Simulation summary

[r2SCAN meta-GGA] KTh2V3O12 (C2/c, monoclinic): average Bader volume of K = 21.0 Å³, average Bader volume of Th = 17.0 Å³, average Bader volume of V = 7.5 Å³, average Bader volume of O = 15.5 Å³
[r2SCAN+rVV10] SrMnC (P4/nmm, tetragonal): average Bader volume of Sr = 25.3 Å³, average Bader volume of Mn = 9.9 Å³, average Bader volume of C = 17.4 Å³
[r2SCAN meta-GGA] Nb2Fe3Al (P6_3/mmc, hexagonal): average Bader volume of Nb = 15.4 Å³, average Bader volume of Fe = 14.8 Å³, average Bader volume of Al = 8.1 Å³
[r2SCAN+rVV10] GaSiSe (R-3m): average Bader volume of Ga = 16.4 Å³, average Bader volume of Si = 20.6 Å³, average Bader volume of Se = 32.4 Å³
[r2SCAN meta-GGA] Sc2PdO (C2/m, monoclinic): average Bader volume of Sc = 11.5 Å³, average Bader volume of Pd = 30.4 Å³, average Bader volume of O = 14.0 Å³
[r2SCAN meta-GGA] LiLu(CN2)2 (Pbcn, orthorhombic): average Bader volume of Li = 3.7 Å³, average Bader volume of Lu = 12.3 Å³, average Bader volume of C = 6.6 Å³, average Bader volume of N = 17.7 Å³
[r2SCAN+rVV10] K3Au3Cl8 (C2/c, monoclinic): average Bader volume of K = 22.2 Å³, average Bader volume of Au = 21.6 Å³, average Bader volume of Cl = 29.6 Å³
[r2SCAN meta-GGA] K3PaF7 (Cm, monoclinic): average Bader volume of K = 19.6 Å³, average Bader volume of Pa = 17.8 Å³, average Bader volume of F = 17.2 Å³
[r2SCAN+rVV10] Cs2KTaTe4 (I-42m, tetragonal): average Bader volume of Cs = 40.2 Å³, average Bader volume of K = 24.9 Å³, average Bader volume of Ta = 19.1 Å³, average Bader volume of Te = 56.2 Å³
[r2SCAN meta-GGA] La3Mg3Pd2Au (P-62m, hexagonal): average Bader volume of La = 24.8 Å³, average Bader volume of Mg = 9.5 Å³, average Bader volume of Pd = 35.9 Å³, average Bader volume of Au = 45.0 Å³
[r2SCAN meta-GGA] Nb2W (I4/mmm, tetragonal): average Bader volume of Nb = 15.9 Å³, average Bader volume of W = 19.8 Å³
[r2SCAN+rVV10] ordered Cs0.25Rb0.25Na0.5Br (P2/m, monoclinic): average Bader volume of Cs = 38.0 Å³, average Bader volume of Rb = 29.4 Å³, average Bader volume of Na = 10.2 Å³, average Bader volume of Br = 45.2 Å³